Na2CrF4 in P21/c by DFT (PBE) → theoretical bandgap energy 1.78 eV
tolbachite (CuCl2) by hybrid DFT (HSE06) → theoretical bandgap energy 2.87 eV
CaAlGeH in P4/nmm, #129 by hybrid DFT (HSE06) → theoretical bandgap energy 0.15 eV
YNiPt4 in R3m, #160 by DFT (r2SCAN) → theoretical bandgap energy 0.00 eV